First-principles data

formula & symmetry & system & theory & remark & result \\
\hline
Ni2GeSi & Pmm2 & (110) surface, 11.4 Å film & DFT (PBE) & - & mean NN distance 2.354 Å; slab thickness between the outermost nuclei 9.508 Å; minimum nearest-neighbour distance 2.293 Å \\
PtCu4 & - & (001)-oriented film, parent-cubic {110} orientation, thickness of about 13 Å, with replacement of the outermost copper by gold & DFT (PBE) & - & mean NN distance 2.619 Å; vertical height h between the lowest and highest atoms 12.41 Å; nearest-neighbour distance from a substitution site to the rest of the slab 2.698 Å \\
Hf2ZrS6 & R-3 & atomically thin sheet, 1L nanosheet & PBE+D3(BJ) & - & mean NN distance 2.543 Å; vertical height h between the lowest and highest atoms 2.913 Å; a-axis lattice constant 6.273 Å \\
Zn5Se2Te3 & R3m & (11-20) surface, 4.3 Å film & DFT (PBE) & - & mean NN distance 2.501 Å; slab thickness between the outermost nuclei 2.782 Å; minimum nearest-neighbour distance 2.400 Å \\
antimony & - & (0001)-oriented film, ~15 Å thick, outermost Sb replaced by Bi & DFT (PBEsol) & - & mean NN distance 2.941 Å; vertical height h between the lowest and highest atoms 12.76 Å; nearest-neighbour distance from a substitution site to the rest of the slab 2.967 Å \\
ordered Na1.5Li1.5Bi (11-20) surface & P-6m2 & 13.0 Å thick film & DFT (PBE) & - & mean NN distance 2.966 Å; slab thickness between the outermost nuclei 11.23 Å; minimum nearest-neighbour distance 2.788 Å \\
LiCd3 & Pm-3m & - & DFT (PBE) & doubtful & mean NN distance 3.086 Å; Li–neighbour distance averaged over the 12 closest atoms 3.086 Å \\
ordered Mg0.25Hg0.25Zn0.5S (11-20) surface & P3m1 & 7.8 Å thick film & DFT (PBEsol) & - & mean NN distance 2.330 Å; slab thickness between the outermost nuclei 6.740 Å; minimum nearest-neighbour distance 2.235 Å \\
CuPt-ordered InAlP2 & R3m & (11-20) surface, 8.0 Å film & DFT (PBEsol) & - & mean NN distance 2.389 Å; slab thickness between the outermost nuclei 6.755 Å; minimum nearest-neighbour distance 2.336 Å \\
baddeleyite-type titanium dioxide (001) surface & - & 7.5 Å thick film & r2SCAN meta-GGA & - & mean NN distance 1.833 Å; slab thickness between the outermost nuclei 6.822 Å; minimum nearest-neighbour distance 1.788 Å \\
ordered Ge0.5SiSn0.5C (11-20) surface & P3m1 & 5.3 Å thick film & DFT (PBE) & - & mean NN distance 1.981 Å; slab thickness between the outermost nuclei 4.889 Å; minimum nearest-neighbour distance 1.668 Å \\
indium monotelluride & P63/mmc & atomically thin sheet, 3L & PBE+D3(BJ) & - & mean NN distance 2.824 Å; vertical height h between the lowest and highest atoms 23.13 Å; average spacing between adjacent layers 8.767 Å \\
ordered Hf0.5Ti0.5Si2 (110) surface & F222 & 6.3 Å thick film & DFT (PBEsol) & - & mean NN distance 2.486 Å; slab thickness between the outermost nuclei 5.615 Å; minimum nearest-neighbour distance 2.420 Å \\
Zr2CN & R-3m & (11-20) surface, 8.2 Å film & DFT (PBEsol) & - & mean NN distance 2.203 Å; slab thickness between the outermost nuclei 6.477 Å; minimum nearest-neighbour distance 2.157 Å \\
barium disulfide (100) surface & Cmmm & 10.8 Å thick film & DFT (PBE) & - & mean NN distance 2.474 Å; slab thickness between the outermost nuclei 8.554 Å; minimum nearest-neighbour distance 2.114 Å \\
ordered Sn0.5Ge0.5O2 (100) surface & Pmn21 & 9.3 Å thick film & DFT (PBE) & - & mean NN distance 1.912 Å; slab thickness between the outermost nuclei 8.361 Å; minimum nearest-neighbour distance 1.788 Å \\
InPb (11-20) surface & R-3m & 14.0 Å thick film & DFT (PBE) & - & mean NN distance 3.320 Å; slab thickness between the outermost nuclei 11.74 Å; minimum nearest-neighbour distance 3.261 Å \\
AgO4I & I-42m & (110) surface, 14.7 Å film & DFT (PBE) & - & mean NN distance 1.899 Å; slab thickness between the outermost nuclei 13.51 Å; minimum nearest-neighbour distance 1.803 Å \\
hcp Al & P63/mmc & (10-10) surface, 4.9 Å film & DFT (PBE) & - & mean NN distance 2.783 Å; slab thickness between the outermost nuclei 2.478 Å; minimum nearest-neighbour distance 2.783 Å \\
Ca2Au2Pb & P4/mbm & (100) surface, 4.0 Å film & DFT (PBEsol) & - & mean NN distance 2.943 Å; slab thickness between the outermost nuclei 2.187 Å; minimum nearest-neighbour distance 2.910 Å \\
α-gallium oxide (0001) surface & R-3c & 6.8 Å thick film & DFT (PBE) & - & mean NN distance 1.887 Å; slab thickness between the outermost nuclei 4.561 Å; minimum nearest-neighbour distance 1.799 Å \\
TiVSi4 (010) surface & Amm2 & 5.2 Å thick film & DFT (PBE) & - & mean NN distance 2.476 Å; slab thickness between the outermost nuclei 3.842 Å; minimum nearest-neighbour distance 2.407 Å \\
CoCuSi2 & Pmc21 & (010) surface, 16.9 Å film & DFT (PBEsol) & - & mean NN distance 2.288 Å; slab thickness between the outermost nuclei 15.67 Å; minimum nearest-neighbour distance 2.239 Å \\
Co2NiSi6 (11-20) surface & P-3m1 & 7.6 Å thick film & DFT (PBE) & - & mean NN distance 2.319 Å; slab thickness between the outermost nuclei 5.865 Å; minimum nearest-neighbour distance 2.282 Å \\
ruthenium (10-10) surface & - & 11.6 Å thick film & DFT-LDA & - & mean NN distance 2.597 Å; slab thickness between the outermost nuclei 9.840 Å; minimum nearest-neighbour distance 2.583 Å \\
Cd3Zn3TeS2Se3 (10-10) surface & P31m & 18.9 Å thick film & DFT (PBE) & - & mean NN distance 2.463 Å; slab thickness between the outermost nuclei 17.22 Å; minimum nearest-neighbour distance 2.274 Å \\
CuPt-ordered InSb0.5As0.5 (11-20) surface & - & 6.8 Å thick film & DFT (PBE) & - & mean NN distance 2.722 Å; slab thickness between the outermost nuclei 5.266 Å; minimum nearest-neighbour distance 2.651 Å \\
ordered Hf0.5Zr0.5N (110) surface & P4/mmm & 6.8 Å thick film & DFT (PBE) & - & mean NN distance 2.221 Å; slab thickness between the outermost nuclei 4.804 Å; minimum nearest-neighbour distance 2.144 Å \\
ordered Cd0.8Hg0.2S0.2Se0.8 (11-20) surface & R3m & 4.3 Å thick film & DFT (PBEsol) & - & mean NN distance 2.534 Å; slab thickness between the outermost nuclei 2.725 Å; minimum nearest-neighbour distance 2.450 Å \\
BiVS2Se2 & Pm & atomically thin sheet, 2L & PBE+D3(BJ) & - & mean NN distance 2.458 Å; vertical height h between the lowest and highest atoms 8.625 Å; average spacing between adjacent layers 5.534 Å \\
CoPAs2Cl2 & C2 & atomically thin sheet, 1L nanosheet & rev-vdW-DF2 & - & mean NN distance 2.228 Å; vertical height h between the lowest and highest atoms 4.566 Å; a-axis lattice constant 6.558 Å; b 12.62 Å \\
MgLiP (10-10) surface & P-62m & 11.3 Å thick film & DFT (PBE) & - & mean NN distance 2.530 Å; slab thickness between the outermost nuclei 9.743 Å; minimum nearest-neighbour distance 2.428 Å \\